Simulation summary

1. MnRuSn4 in I422: DFT (r2SCAN) E_f -0.07 eV atom⁻¹
2. monoclinic MnGeO in Cm, monoclinic: DFT (r2SCAN) E_f -0.98 eV atom⁻¹